Simulation summary

formula  space group  case  functional  remark  result
β-Si3N4(0001) with 6.0 NH2 and 6.0 NH per nm²  -  etch step (*N)2(*NH)TiF + HF(g) + H2O(g) → (*N)2TiF2···*NH2 + H2O(g) (HF adding across the Ti-N back bond (to *NH), with H2O as the proton's relay; Ti in place of the reacting Si atom), 1.50 nm² cell  transition-state theory on r2SCAN+rVV10  this method missed its lab check on barriers; a lower path may exist  log10(k/s⁻¹) for barrier crossing from the adsorbed state at 25 °C 1.2; log10(k/s⁻¹) for barrier crossing from the adsorbed state at 250 °C 6.0; log10(k/s⁻¹) for barrier crossing from the adsorbed state at 600 °C 8.6
Se-substituted GaAs (F-43m, 1.56% Se occupancy on the As site, 3.4×10²⁰ cm⁻³)  -  periodic dopants in the neutral charge state, lattice vectors of the r2SCAN-relaxed undoped host, spin-orbit effects omitted  TASK on r2SCAN geometries  not checked against measurements  L-valley energy relative to the conduction band minimum in the undoped host 0.338 eV; change in L-valley energy upon doping, measured from the conduction band edge 0.026 eV
InGaZnO4 (indium gallium zinc oxide)  P2/m, #10  Zn–Mg complex (Zn_Ga–Mg_Zn), Ga and Zn ordered in rows, charge -1, atom: Zn with 5 O at 1.98 to 2.34 Å, part of the defect  PBEsol ΔSCF on r2SCAN geometries  such values missed their lab check, which had only other elements  Zn 2p core-electron binding energy shift (ΔCEBE) relative to the pristine lattice -0.51 eV
orthorhombic Co2P  -  -  RPBE//rev-vdW-DF2  not checked against measurements; a lower electronic state may exist  heat of formation at 298 K from solid cobalt and black phosphorus, with harmonic phonons -0.470 eV per atom
methylated amorphous SiO2 as a model for SiOCH, with 2.8 Si–CH3 nm⁻² and 1.4 OH nm⁻²  -  reaction O-H* + CoCp(CO)2 → O-Co(CO)2* + CpH (CoCp(CO)2 = dicarbonyl(cyclopentadienyl)cobalt) at a full inhibitor layer of bis(dimethylamino)dimethylsilane (bound by SiMe2(NMe2)2 + H* → SiC4H12N* + C2H7N; 0.7 per nm²), 1.45 nm² surface unit cell  r2SCAN+rVV10  one patch of a glass that a learned potential made; the slab may have a lower form  d_TS(H–C), reacting atoms 1.36 Å; d_TS(Co–O), reacting atoms 1.90 Å; d_TS(O–H), reacting atoms 1.27 Å; shortest reacting Co–C bond distance in the transition-state structure, of 5 2.24 Å; largest of 5 reacting Co–C interatomic distances at the saddle point 3.52 Å
alpha-Al2O3  R-3c, #167  N–Cl complex (N_O–Cl_O), charge 0, atom: Al with 4 O at 1.78 to 2.10 Å, 1 N at 1.90 Å and 1 Cl at 2.28 Å, 1.9 Å from the defect  r2SCAN  -  ground-state Bader charge of Al 2.48 e; shift in the QTAIM atomic charge of Al from its value in the defect-free crystal -0.03 e
bulk Si (Fd-3m) containing Al_Si defects at a site fraction of 1.85% (9.2×10²⁰ cm⁻³)  -  periodic dopants in the neutral charge state, lattice vectors of the r2SCAN-relaxed undoped host, spin-orbit effects omitted  LAK on r2SCAN geometries  not checked against measurements  penetration of the Fermi level into the valence band of the impurity-free host with as many holes in a uniform negative background 0.283 eV
Si(CH3)3Cl(ads) on clean Ti(0001)  -  coverage 0.84 per nm², reacted: split into SiC3H7 (on Ti), 2 × H (on Ti) and Cl (on Ti), 1 Si-Cl and 2 C-H bonds opened  rev-vdW-DF2  the same calculation in r2SCAN+rVV10 missed its lab check; the program warned about an electronic state; other products may be lower  adsorption energy of the reacted state relative to the gas-phase molecule (negative if exothermic) -5.39 eV
HfO2 (Pbcn, SG 60) with magnesium at 6.25% of cation sites, charge neutrality being kept by oxygen vacancies at 3.12% of oxygen sites  -  fully relaxed, single Hf30Mg2O62 SQS  PBEsol  not checked against measurements  shortest cell edge in the pseudocubic setting 4.948 Å; intermediate pseudocubic lattice parameter 5.174 Å; maximum pseudocubic lattice parameter 5.614 Å
gaseous Ir(hfac)(CO)2  -  name: dicarbonyl(hexafluoroacetylacetonato)iridium  ωB97M-V//ωB97X-D3(BJ)  not checked against measurements  ionisation energy (vertical) 8.92 eV; ionization energy (adiabatic) 8.65 eV; vertical electron affinity 1.59 eV; adiabatic electron affinity E_ea 2.04 eV; negative-ion vertical detachment energy 2.38 eV
amorphous In-Ga-Zn oxide (In:Ga:Zn = 4:1:1)  -  In atom (bonded to 5 O; 1.79 Å from the defect) at an O vacancy holding one H (charge -1; as H on metal; the missing O was bonded to 2 In and 1 Ga; nearest metals In at 1.7 Å, In at 1.8 Å, In at 2.1 Å, In at 3.0 Å and In at 3.6 Å)  LAK on r2SCAN geometries  such values missed their lab check, which had only other elements; a learned potential made the glass; it may ionize in a larger cell; metals trap two of the electrons, and in HSE06 such forms are almost never as stable as charge +1  ¹¹⁵In quadrupolar coupling constant C_Q 126 MHz
CH3CH2CH2CH2/Ru(10-11) adsorption system  -  -  rev-vdW-DF2  -  d(C_ads–Ru_surf), shortest 2.25 Å; d(H_ads–Ru_surf), shortest 1.90 Å; longest C-H bond length in the adsorbate 1.18 Å; r_max(C–C), adsorbate-internal bonds 1.53 Å
MgF2(110) surface  -  reaction Mg* + F* + Sn(acac)2(g) → Mg(acac)* + SnF(acac)(g) at a top Mg atom (originally bonded to 5 F), surface unit cell of 1.58 nm²  RPBE//r2SCAN+rVV10  not checked against measurements  reaction energy of the ligand's uptake -0.17 eV
reaction Ni(iPr-amd)* → Ni(CH3CH(CH2)NC(CH3)NCH(CH3)CH3)* + H* on Al/Ni-terminated NiAl(110)  -  iPr-amd: N,N'-diisopropylacetamidinate  harmonic transition-state theory on rev-vdW-DF2  this method missed its lab check on barriers; the barrier may be too low, as DFT didn't follow the whole path  log10 of the forward rate coefficient in s⁻¹ at 200 °C 6.1; log10 of the forward rate coefficient in s⁻¹ at 300 °C 7.3; log10 of the forward rate coefficient in s⁻¹ at 400 °C 8.1; log10 of the reverse rate constant in s⁻¹ at 300 °C, per site at unit coverages 11.0
W (110), bare  -  reaction Mo(cht)(CO)3 → Mo(cht)(CO)2* + CO* (Mo(cht)(CO)3 = tricarbonyl(cycloheptatriene)molybdenum) at a full inhibitor layer of acetic acid (bound by AcOH → C2H3O2* + ½ H2; 7.4 per nm²), less one molecule per cell,, lateral cell area 1.48 nm², under 10 Pa of gas  transition-state theory on rev-vdW-DF2//r2SCAN+rVV10  not checked against measurements; a lower path may exist; an unconfirmed saddle; with estimated vibrations  activation energy for reaction out of the adsorbed state from the Arrhenius equation at 250 °C 1.87 eV; lg(k/s⁻¹) for the reaction starting from the adsorbed state, 250 °C -8.4; base-10 logarithm of the reverse rate coefficient in s⁻¹ at 250 °C -6.4; log10 of the reaction probability per impingement at T = 250 °C -23.1
diamond (C)  -  substitutional Mg dopant, defect conc. 1E20/cm3, q = +1, 3 unpaired e⁻, excl. free-carrier scattering  HSE06 (partly with r2SCAN force constants) + T-matrix and Boltzmann transport  the same calculation in r2SCAN missed its lab check on dopants that give free carriers; leaves out scattering by the defect's spin or reorientation; from a small supercell, whose images affect the defect strongly  lattice thermal conductivity at room temperature with defect scattering from the mass difference only 1380 W/mK; lattice thermal conductivity κ_L at room temperature including only the force-constant perturbation of the defect 714 W/mK